Computed values

crystal & symmetry & method & remark & heat of formation [eV/atom] & experimental value \\
\hline
Na4Hg4Te3Se & Cm & PBEsol & - & -0.46 & - \\
MgAu2F8 & C2/m & optB88-vdW & - & -1.84 & - \\
AlPt2In & Cmcm & LDA & - & -0.69 & - \\
Ta4Nb2Mo3W3 & I4/mmm & MS0 & - & -0.13 & - \\
Au2GeSe3 & Imm2 & r2SCAN-L & doubtful: it includes the strain energy of another functional's geometry & -0.02 & - \\
Sc2FeCuCo4C2 & I4/mmm & LDA & doubtful: it includes the strain energy of another functional's geometry & -0.30 & - \\
Pb4SSe2Te & R3m & r2SCAN+SOC & doubtful: it includes the strain energy of another functional's geometry & -0.52 & - \\
MgNb2Ni3 & P4/mmm & r2SCAN & - & -0.12 & - \\
ZrIrIn5 & P4/mmm & PET-MAD-S 1.6 (machine-learned potential) & - & -0.34 & - \\
AgCoB & P4/nmm & MS-PBEl & doubtful: it includes the strain energy of another functional's geometry & 0.12 & - \\
Ca4ZnCdAs4 & Cm & PBEsol & - & -0.97 & - \\
Zr3Al3Si2C4 & P-3m1 & mBEEF & - & -0.30 & - \\
Ru2Al2Ge & P-3m1 & BEEF-vdW & - & -0.35 & - \\
YInSe3 & R3m & HSE06+D3(BJ) & doubtful: it includes the strain energy of another functional's geometry & -1.39 & - \\
Cr2Tl & I4/mmm & HSE06 & - & 1.30 & - \\
KNO2 & Amm2 & RPA@r2SCAN & - & -0.95 & KNO2 (rhombic): formation enthalpy -88.39 kcal/mol, or -0.9582 eV/atom (298 K) \\
Cs2AcLaSe4 & P2/m & SevenNet-l3i5 (machine-learned potential) & - & -1.82 & - \\
BaZn3Si & I4mm & rev-vdW-DF2 & doubtful: it includes the strain energy of another functional's geometry & -0.29 & - \\
WNiIrRh & I-4m2 & RPA@PBEsol & doubtful: it includes the strain energy of another functional's geometry & -0.22 & - \\
SiBiTe3 & P-31m & PET-OMAD-S+D3(BJ) (machine-learned potential) & - & -0.13 & - \\
PtAuSn4 & P4/mmm & LDA & - & -0.23 & - \\
Ti4CoPd & P4/mmm & HSE06 & - & -0.42 & - \\
La2Fe2Si2C & C2/m & HSE06 & - & -0.24 & - \\
Ta2VCN2 & Pm & MS-PBEl & - & -0.67 & - \\
Ba4N2HBr & R-3m & LDA & doubtful: it includes the strain energy of another functional's geometry & -1.12 & - \\
CdGaAlSSe3 & P1 & TM & - & -0.72 & - \\
Cs4BeSb2 & R-3m & r2SCAN & - & -0.52 & - \\
Zr2Cu2Ag2InAl & P-4m2 & LDA & doubtful: it includes the strain energy of another functional's geometry & -0.23 & - \\
FeCoSn2Si2 & C2 & r2SCAN & - & 0.21 & - \\
L21 MnRu2Sn & - & OFR2 & not the ground state & -0.12 & - \\
Pb6S5Se & P-3m1 & r2SCAN & - & -0.69 & - \\
BAl3P3As & P3m1 & r2SCAN & - & -0.40 & - \\